Formula	Space group	System	Method	Remark	ω_max(Γ) [cm-1]
dhcp Pd	P63/mmc	-0.8% uniaxial strain along [11-20]	HSE12s	without LO-TO splitting	217
NiTe	R3m	on the lattice of PdTe	PBEsol	without LO-TO splitting	176
CdCrF6	#148	in the ZnCrF6 lattice	HSE06	without LO-TO splitting	660
Sn2PbSi	P-6m2	-	PBEsol	without LO-TO splitting	404
BaMgPF	#129	-	r2SCAN	without LO-TO splitting	377
monoclinic Ga2Se3	-	(010) in-plane biaxial strain of +1.5%	r2SCAN	without LO-TO splitting	280
BaIrF6	#166	(11-20) in-plane biaxial strain of +1.5%	SevenNet-l3i5 (machine-learned potential)	without LO-TO splitting	572
delta-AuSn	#194	(0001) in-plane biaxial strain of -2.4%	HSE06	without LO-TO splitting	144
Cd5S4Se	R3m	-	SevenNet-l3i5 (machine-learned potential)	without LO-TO splitting	270
Cs3TaO2S2	#44	-	PBEsol	without LO-TO splitting	823
SrGaAlS4	P4/nbm	-	r2SCAN	without LO-TO splitting	488
ordered YSb0.2P0.8	#71	-	MACE-MPA-0 (machine-learned potential)	without LO-TO splitting	288